* rhombohedral ordered Sc0.5In0.5N in R-3m, +2.4% uniaxial strain along [1-100]: PET-MAD-S 1.6+D3(BJ) (machine-learned potential) strain energy per atom 6.747 meV atom⁻¹, longitudinal stress in uniaxial tension (+) or compression (−) 7.533 GPa